With optB86b-vdW, we obtain for AgBa2Mg3 (space group R-3m) a density of states within about 0.4 eV of the Fermi level of 0.867 states/eV per atom.

Calculations on a slab model of the (010) surface of LaNi2Zn5 (~7 Å thick, indexed on the ordered crystal's axes) with HSE yield a density of states within about 0.2 eV of the Fermi level of 0.451 states/eV per atom.

With v2-sregTM, we obtain for TiAuZn2 (space group Fm-3m) a density of states within about 0.4 eV of the Fermi level of 0.777 states/eV per atom.

Calculations on the (110) La2Sr surface (space group I4/mmm) (t_film = 7.9 Å) with AM05 yield a density of states within about 0.2 eV of the Fermi level of 1.600 states/eV per atom.

Calculations on a neutral hydrogen interstitial in lithium iodate (space group P3) (relative to the pure elements, supercell of 30 atoms) with r²SCAN (remark: doubtful: two programs disagree under PBEsol) yield a formation energy of 1.0 eV.

With r²SCAN, we obtain for Pd substituting for Au (next to 4 Ag, 2 Au and 6 Zn) in Au5Ag2Zn5 (space group C2/m) (1 in 15) a substitution energy of -0.6 eV.

With GGA-PBEsol, we obtain for GaLa3O (space group C2/m) a bulk modulus of 34 GPa.

Calculations on CHf2InTi (space group P2/m) with mBEEF yield a density of states within about 0.4 eV of the Fermi level of 0.647 states/eV per atom.

Calculations on bromine replacing selenium (site 1 of 2) in Ag2MgSSe3Si (space group Cm) (1 out of 12) with r²SCAN yield a theoretical widest gap near the Fermi level of 0.607 eV and a theoretical gap between filled and empty levels of 0.607 eV.

Calculations on cesium lead iodide dibromide (space group Pmn2_1) with HSE yield a formation energy of -1.4 eV per atom.

With GGA-PBEsol, we obtain for marcasite-type platinum dibismuthide (remark: doubtful) a density of states within about 0.2 eV of the Fermi level of 0.379 states/eV per atom.

Calculations on Co4Ge3SiV2 (space group Amm2) with PBEsol+DMFT yield a theoretical band gap of 0.0 eV.

With MS1, we obtain for Nb substituting for In in Ti2InN (space group P63/mmc) (1 in 8) (remark: doubtful: it includes the strain energy of another functional's geometry) a substitution energy of 0.7 eV.

Calculations on a neutral zirconium-on-palladium antisite defect in In5PdZr (space group P4/mmm) (28-atom simulation cell) with r²SCAN yield a density of states within about 0.4 eV of the Fermi level of 0.457 states/eV per atom.

With r²SCAN, we obtain for Bi substituting for S (site 1 of 3) in BaCu3InS4 (space group Ama2) (1 in 16) a lattice constant a of 10.64 Å, a lattice constant b of 10.97 Å, a lattice constant c of 6.747 Å and a change in volume per atom of 3.717 %.

Calculations on a slab model of the (110) surface of AlCr (roughly 11 angstroms thick) with GGA-PBEsol (remark: doubtful) yield a magnetic moment of 0.2 μB per atom.